Computed values

PBE0-D3(BJ)//ωB97X-D3(BJ) run on gas-phase dissociative electron attachment e⁻ + TaMeCl → TaCl⁻ + CH3 (remark: not checked against measurements; includes a large, rough spin-orbit shift; a ground state's spin is unsure) finished: thermochemical threshold energy at 0 K = 1.98 eV
HSE06 (partly with r²SCAN force constants) + T-matrix and Boltzmann transport run on zinc-blende GaAs (F-43m), Sb on Ga's site, charge +2, no free-carrier scattering (remark: the same calculation in r2SCAN missed its lab check on dopants that give free carriers; the defect's scattering is probably a little low; the change in the bonds probably reaches beyond the atoms calculated; from a small supercell, whose images affect the defect strongly) finished: lattice thermal conductivity at 300 K (1e17 defects/cm³) = 46.2 W/(m K), lattice thermal conductivity at 300 K (1e18 defects/cm³) = 46.0 W/(m K), lattice thermal conductivity at 300 K (1e19 defects/cm³) = 44.6 W/(m K), lattice thermal conductivity at 300 K (1e20 defects/cm³) = 35.6 W/(m K), lattice thermal conductivity at 300 K (1e21 defects/cm³) = 17.5 W/(m K)
PBEsol ΔSCF on r²SCAN+rVV10 geometries run on chlorinated α-Al2O3(0001), with 5.1 terminal Cl and 5.1 bridging OH per nm² (remark: its lab check passed, but had no case like this) finished: core-level O 1s binding energy (interior line, about 6 Å deep, from the vacuum level, calibrated to one measured line) = 538.04 eV
rev-vdW-DF2//r²SCAN+rVV10 run on Si(100)-(2×1):F with one F on each dimer atom, etch step (*Ge)SiF3 + F2(g) → *GeF + SiF4(g) (F2 breaking the last Si-Ge back bond; once the site has reacted with 2 F2; Ge in place of two of the site's Si neighbours), lateral cell area of 1.18 nm² (remark: not checked against measurements) finished: reaction energy (from the separated reactants to the separated products) = -6.59 eV
r2SCAN run on amorphous In-Ga-O with In:Ga = 2:1, O atom (bonded to 4 In at 2.07 to 2.34 Å), quenched structure 2, no defects (remark: such values missed their lab check; a learned potential made the glass) finished: quadrupole coupling C_Q of ¹⁷O = 2.50 MHz, field-gradient asymmetry η = 0.56
harmonic transition-state theory on rev-vdW-DF2 run on Ti(NH)Cl(ads) → TiNCl(ads) + H(ads) on TiN(100) with mixed N/Ti termination (remark: this method missed its lab check on barriers; the barrier may be too low, as DFT didn't follow the whole path) finished: log10 of the forward rate constant in s⁻¹ (200 °C) = 3.3, log10 of the forward rate constant in s⁻¹ (300 °C) = 4.9, log10 of the forward rate constant in s⁻¹ (400 °C) = 6.1, log10 of the backward rate constant in s⁻¹ (300 °C, per site at unit coverages) = 12.9
r²SCAN with HSE06 band edges run on β-Si3N4 (#176), germanium substitutional on silicon (remark: the host's gap may be too narrow) finished: transition level above valence band (0/-2) = 4.68 eV, transition level below conduction band (0/-2) = 1.09 eV
r2SCAN run on cubic RuAl (#221), He at a vacancy trap on the Ru sublattice, He adjacent to 8 Al and 6 Ru (remark: rough, from a coarse k-mesh) finished: relaxation volume = 1.7 Å³
transition-state theory on optB88-vdW//r²SCAN+rVV10 run on Mo (110), bare, reaction [C5H4N]* + Mo(CO)6 → [C5H4N]Mo(CO)5* + CO at a full inhibitor layer of pyridine (bound by pyridine → C5H4N* + ½ H2; 4.6 per nm²), 1.54 nm² periodic slab, gas held at 10 Pa (remark: not checked against measurements; a higher saddle may lie on the way; from a constrained structure, not a true saddle; with estimated vibrations) finished: Arrhenius activation energy of the reaction from the adsorbed state (250 °C) = 3.56 eV, log10 of the rate constant of the reaction from the adsorbed state in s⁻¹ (250 °C) = -25.3, log10 of the reverse rate constant in s⁻¹ (250 °C) = -3.6, log10 of the reaction probability per collision (250 °C) = -37.4
transition-state theory on rev-vdW-DF2//r²SCAN+rVV10 run on H-terminated 4H-SiC(000-1) (except at the reaction site), reaction H(g) + F* → HF(g) (abstraction by a radical) at a surface C atom, H* on a neighboring C, 0.98 nm² periodic cell (remark: r2SCAN+rVV10 missed its lab check on barriers) finished: log10 of the rate of crossing the barrier in s⁻¹ (from the gas at 1 Torr, per free site, 1100 °C) = 5.1, log10 of the rate of crossing the barrier in s⁻¹ (from the gas at 1 Torr, per free site, 1350 °C) = 5.3
HSE06 run on a C dangling bond (backed by three Si) near the interface of Al2O3 on 4H-SiC(0001), 1.1 Å into the 4H-SiC from interface 2, the C face, (000-1), of 4H-SiC against Al2O3 (remark: one site in one model; this method missed its lab check) finished: isotropic C-13 hyperfine coupling of the atom with the most spin (charge state 0) = 90.0 MHz
r²SCAN+rVV10 run on pseudomorphic Zn on Au(100) finished: biaxial misfit strain (positive if stretched) (against bcc (100) at the same volume per atom) = -5.0 %
PBEsol run on cubic NbN (#225), tensile axis ∥ [111], all other σ_ij = 0 (remark: in r2SCAN the structure is unstable, or nearly so, even before it's strained) finished: true tensile stress (at 1% tensile strain) = 1.94 GPa, true tensile stress (at 2.5% tensile strain) = 5.08 GPa, true tensile stress (at 5% tensile strain) = 10.8 GPa, true tensile stress (at 7.5% tensile strain) = 15.7 GPa, true tensile stress (at 10% tensile strain) = 19.7 GPa, true tensile stress (at 11.2% tensile strain) = 20.5 GPa
r2SCAN run on amorphous InGaZnO4, Zn atom (bonded to 4 O; 3.88 Å from the defect) (the higher in coupling of 2 such) at an O vacancy holding one H (charge -1; as H on metal; the missing O was bonded to 1 In and 3 Ga; nearest metals Ga at 2.0 Å, Ga at 2.2 Å, Ga at 2.5 Å, In at 2.5 Å and In at 2.9 Å) (remark: such values missed their lab check; a learned potential made the glass; metals trap two of the electrons, and in HSE06 such forms are almost never as stable as charge +1) finished: quadrupole coupling C_Q of ⁶⁷Zn = 48.7 MHz, field-gradient asymmetry η = 0.15
r2SCAN run on amorphous In-Ga-O with In:Ga = 1:5, H atom (neighbours Ga at 1.68 Å (which has 4 O), In at 2.00 Å (5 O); nearest O at 2.52 and 2.54 Å; H at 2.20 Å) at an O vacancy holding two H (charge +1; as two H on metals; the missing O was bonded to 1 In and 3 Ga; nearest metals Ga at 2.1 Å, Ga at 2.3 Å, In at 2.3 Å, Ga at 2.9 Å and In at 3.6 Å) (remark: a learned potential made the glass; the structure isn't a minimum in HSE06; this form is never the stable one in HSE06) finished: net s spin on the atom (in its PAW sphere) = 0.019 electrons
r²SCAN on r²SCAN+rVV10 geometries run on dehydrated amorphous SiO2 surface exposing strained silicon atoms and bearing 1.4 free OH groups per square nanometer, intact adsorbed NMe3, θ = 0.69 nm⁻² (remark: one small patch, and a learned potential made the glass; the surface is metastable, as it has a lower form) finished: shift of the vacuum level by the adsorbate (relative to the adsorbate-free surface) = -1.14 eV
optB88-vdW//rev-vdW-DF2 run on rhombohedral PtBr3 (#148) (remark: on a k-mesh that can miss the band edges) finished: calculated band gap = 0.89 eV
HISS run on one N atom replacing one O atom in amorphous In-Ga oxide (In:Ga atomic ratio 1:1), O site with Ga–O = 1.81 Å and In–O = 2.05, 2.21 Å before defect formation (remark: a learned potential made the glass; not checked against measurements, and a related check on crystals missed; one site in one model) finished: transition level below conduction band (+1/-1) = 1.15 eV, transition level above valence band (+1/-1) = 2.39 eV
ωB97X-D3(BJ) run on bimolecular gas-phase insertion step SiF2 + SiCl4 → SiCl3SiClF2 finished: activation entropy at 298 K and 1 bar (from separated reactants, singlet path) = -156.7 J/(mol K), zero-point contribution to the activation enthalpy (from separated reactants, singlet path) = 3.2 kJ/mol
optB88-vdW//rev-vdW-DF2 run on decomposition of adsorbed Ru(C6H6)(chd) to adsorbed Ru(C6H6) and adsorbed 1,3-cyclohexadiene on Ru(10-15), chd: 1,3-cyclohexadiene (remark: the same calculation in rev-vdW-DF2 missed its lab check; the barrier may be too low, as DFT didn't follow the whole path; DFT didn't follow the whole path) finished: activation barrier from the adsorbed reactant = 0.22 eV, energy of the transition state relative to the gas-phase reactant = -3.57 eV
transition-state theory on RPBE//r²SCAN+rVV10 run on clean monoclinic HfO2(-111) surface, etch step CH2F2(g) → CH2F (on 1 Hf and 1 O) + F (on 1 Hf) (CH2F2 breaking its C-F bond), lateral cell area of 1.31 nm² (remark: not checked against measurements) finished: log10 of the rate of crossing the barrier in s⁻¹ (from the gas at 1 Torr, per free site, 25 °C) = -19.9, log10 of the rate of crossing the barrier in s⁻¹ (from the gas at 1 Torr, per free site, 250 °C) = -10.8, log10 of the rate of crossing the barrier in s⁻¹ (from the gas at 1 Torr, per free site, 600 °C) = -5.8
r²SCAN-D4//ωB97X-D3(BJ) run on electron-impact dissociative attachment of AsHBr gas forming AsBr and H⁻ (remark: not checked against measurements) finished: thermochemical threshold energy at 0 K = 2.05 eV
r2SCAN run on Nb (Im-3m) finished: lattice constant a = 3.3034 Å; vs measured: a = 3.3 Å (293 K, X-ray diffraction)
r²SCAN-D4/SMD//B3LYP-D4 with no outer waters run on aqueous conversion of [Cu(C2H3N3)(H2O)5]²⁺ (octahedral, doublet, ligand bound by 1 ring N, protonated at ring N) to [Cu(C2H3N3)(H2O)4]²⁺ (square pyramidal, doublet, ligand bound by 1 ring N, protonated at ring N), balanced by liquid water; ligand, in any protonation state: 1,2,4-triazole (remark: not checked against measurements) finished: standard Gibbs energy change at 25 °C = 5.9 kJ/mol